First-principles data

| Compound | Symmetry | System | Theory | Remark | Result |
|---|---|---|---|---|---|
| V4MnAl | P4/mmm | Zr substituting for V (next to 4 Al, 1 Mn and 9 V), 1 in 16 | PBEsol | - | substitutional energy 0.51 eV |
| (110)-oriented AgPd2Zr surface | P4/mmm | 4.8 Å thick film | r²SCAN | - | density of states N(E) averaged over approximately EF ± 0.2 eV 0.383 states/eV per atom |
| Pd3RhSc4 | P4/mmm | indium-for-palladium substitution (next to 6 Pd and 8 Sc), 1 out of 12 | HSE06 | - | substitutional energy 1.34 eV |
| (110)-oriented Cu5La4Y surface | P4/mmm | 10.0 Å thick film | HSEsol | - | calculated band gap 0.00 eV |
| BaNi4O8 | R-3m | bismuth-for-nickel substitution (site 1 of 2), 6.25% Bi substitution | r²SCAN | - | a 5.731 Å; lattice constant c 18.99 Å; mean distance between the dopant and its 6 nearest neighbours 2.082 Å; volumetric strain based on volume per atom 1.960 % |
| B20 GeRu | - | cobalt-for-ruthenium substitution, 1 out of 16 | r²SCAN | doubtful: the moment doesn't fit the electron count, so bands are partly filled on this k-mesh | total spin magnetic moment of the cell 1.522 μ_B; maximum local spin moment 1.403 μ_B |
| KAgSiF6 | P312 | Ca substituting for Ag, 1 in 6 | r²SCAN | - | a 5.772 Å; lattice constant c 4.978 Å; mean distance between the dopant and its 6 nearest neighbours 2.251 Å; volumetric strain based on volume per atom 0.724 % |
| Mo2S2SeTe | Pm | sheet, 1 layer | HSE06+D3(BJ) | - | calculated band gap 1.83 eV |
| HfN2OZr | I4mm | neutral zirconium vacancy, 25-atom cell, chemical potentials of the pure elements | vdW-DF-cx | doubtful: it includes the strain energy of another functional's geometry | defect formation enthalpy ΔHf 13.59 eV |
| NiPd | - | (11-20) slab, approximately 8 Å thick, with Fe on the outermost Pd sites | GAM | - | WF 3.93 eV |
| (10-10)-oriented Co2Sc surface | P63/mmc | 4.1 Å thick film | HSE03 | doubtful | density of states N(E) averaged over approximately EF ± 0.2 eV 0.277 states/eV per atom |
| Na3LiWO5 | P-1 | (110) surface, 8.7 Å film | N12-SX | - | electron affinity χ 0.99 eV |